Calculated properties

Task: estimate the r2SCAN result for Ta3Nb3As5P [Cm].
Answer: mixing energy relative to TaNbP2 and TaNbAs2 in the Cm structure 4.618 meV/atom